Compound & Symmetry & Case & Functional & Hf-N bond length (most elongated bond of this type) under a shear strain of 0% [Å] & Hf-N bond length (most elongated bond of this type) under a shear strain of 1.4% [Å] & Hf-N bond length (most elongated bond of this type) under a shear strain of 3.5% [Å] & Hf-N bond length (most elongated bond of this type) under a shear strain of 7% [Å] \\
\hline
HfN & Fm-3m & in shear on (110) along [1-10], other stresses relaxed & r2SCAN meta-GGA & 2.261 & 2.278 & 2.304 & 2.352 \\